DFT results

Ag2 Ge1 Pb1 Se4 (space group I222) by r2SCAN+rVV10 -> ⟨V_Bader⟩(Ag) 21.4 Å³, ⟨V_Bader⟩(Pb) 26.0 Å³, ⟨V_Bader⟩(Ge) 14.9 Å³, ⟨V_Bader⟩(Se) 28.7 Å³